DFT results

Within DFT (LDA), ZnCo<sub>4</sub> (space group I4/m) is found to have a density of states N(E) averaged over approximately E<sub>F</sub> ± 0.2 eV of 1.267 states/eV per atom, a DOS spin polarization near E<sub>F</sub> of -66.50 % and a largest on-site spin moment of 1.451 Bohr magnetons.
A (11-20)-oriented surface of Zn<sub>2</sub>Zr<sub>3</sub>La<sub>2</sub> (space group R3m) (thickness t = 7.6 Å) was studied in DFT (r2SCAN), where its surface energy per unit area equals 1.2 J/m2.
Ge<sub>2</sub>SeTe (space group Pmc2<sub>1</sub>) was studied in hybrid DFT (HSE06), where its calculated band gap equals 1.0 eV.
A (11-20)-oriented surface of GaIn<sub>2</sub>PSb<sub>2</sub> (space group P3m1) (thickness t = 8.7 Å) was studied in r²SCAN+rVV10 (remark: doubtful: it includes the strain energy of another functional's geometry), where its surface energy per unit area equals 0.6 J/m2.
boron monoselenide (space group P-3m1) was studied in LDA+SOC, where its orientationally averaged effective hole mass (harmonic average) equals 0.597 mₑ.
Within rev-vdW-DF2, Ta2MoGa (space group P4/mmm) is found to have a density of states N(E) averaged over approximately E<sub>F</sub> ± 0.4 eV of 0.590 states/eV per atom.
Within DFT (PBEsol), a free-standing 2D crystal of AlGaSe<sub>3</sub> is found to have an EA of 4.4 eV.
Within DFT (r2SCAN), Lu substituting for Ba (site 2 of 2) in 6H-BaRuO3 (space group P63/mmc) (1 in 6) is found to have a density of states N(E) averaged over approximately E<sub>F</sub> ± 0.4 eV of 0.630 states/eV per atom.
Substitutional Au on the Pt site (Au<sub>Pt</sub>) (next to 4 Pd and 8 Pt) in PdPt<sub>6</sub>Mo (space group P4/mmm) (1 out of 24) was studied in vdW-DF3-opt1, where its substitutional energy equals 0.3 eV.
Within DFT (PBEsol), a (100)-oriented surface of NiCo<sub>2</sub>TiSi<sub>2</sub> (space group Pmn2<sub>1</sub>) (thickness t = 5.4 Å) is found to have a surface energy per unit area of 2.5 J/m2.
AuAsTe (space group C2/m) was studied in DFT (PBEsol), where its formation enthalpy equals 0.0 eV per atom.
Cu<sub>4</sub>Rh<sub>3</sub> (space group I4/mmm) was studied in hybrid DFT (HSE06), where its density of states N(E) averaged over approximately E<sub>F</sub> ± 0.4 eV equals 0.583 states/eV per atom.
Within vdW-DF3-opt2, a (100)-oriented surface of yttrium orthotantalate (space group Pmn2<sub>1</sub>) (thickness t = 8.9 Å) is found to have an EA of 2.3 eV.
A (010)-oriented surface of InPd<sub>2</sub> (space group Pnma) (thickness t = 4.2 Å) was studied in hybrid DFT (HSE06) (remark: doubtful: it includes the strain energy of another functional's geometry), where its surface energy per unit area equals 1.2 J/m2.
Within hybrid DFT (HSE06), a (110) slab of SnPd<sub>2</sub>Hf (about 9 Å thick, with titanium in place of the outermost hafnium) is found to have a density of states N(E) averaged over approximately E<sub>F</sub> ± 0.2 eV of 0.471 states/eV per atom.
Within hybrid DFT (HSE06), a (10-10)-oriented surface of SnRh<sub>2</sub>Ba (space group P6<sub>3</sub>/mmc) (thickness t = 11.8 Å) (remark: doubtful: it includes the strain energy of another functional's geometry) is found to have a surface energy per unit area of 1.2 J/m2.
Within DFT (r2SCAN), Li substituting for Pd (next to 4 Mo and 8 Pd) in MgMoPd6 (space group P4/mmm) (1 in 24) is found to have a lattice constant a of 3.916 angstrom, a c-axis lattice parameter of 7.791 angstrom, an average nearest-neighbor distance at the 12-coordinate dopant site of 2.704 angstrom and a change in average atomic volume of -0.407 %.
Within DFT (PBEsol), Ga<sub>2</sub>Ca<sub>3</sub>O<sub>6</sub> (space group I4/mmm) is found to have a bulk elastic modulus of 135 GPa.
Within DFT (r2SCAN), a (11-20)-oriented surface of Ga<sub>2</sub>CuPt<sub>4</sub>La (space group R-3m) (thickness t = 4.2 Å) is found to have a ⟨d<sub>NN</sub>⟩ of 2.597 angstrom, a slab thickness d between the centres of the outermost atoms of 2.322 angstrom and a separation of the closest pair of atoms of 2.539 angstrom.
Within DFT (PBEsol), a (100)-oriented surface of Ta<sub>5</sub>Ti<sub>2</sub> (space group I4/mmm) (thickness t = 8.2 Å) is found to have a calculated band gap of 0.0 eV.
Hf2VS4Te2 (space group C2/m) was studied in HSE06+D3(BJ) (remark: doubtful: it includes the strain energy of another functional's geometry), where its formation enthalpy equals -1.3 eV per atom.
Si substituting for Ga in GaAl3N3P (space group Cm) (1 in 4) was studied in hybrid DFT (HSE06), where its calculated energy gap between occupied and unoccupied states equals 0.000 eV.
A (10-10)-oriented surface of In<sub>4</sub>ScY<sub>2</sub>La (space group R-3m) (thickness t = 7.6 Å) was studied in vdW-DF3-opt1 (remark: doubtful: it includes the strain energy of another functional's geometry), where its surface energy per unit area equals 1.1 J/m2.
Within hybrid DFT (HSE06), Sr<sub>4</sub>S<sub>3</sub> (space group R-3m) is found to have a density of states N(E) averaged over approximately E<sub>F</sub> ± 0.2 eV of 0.160 states/eV per atom.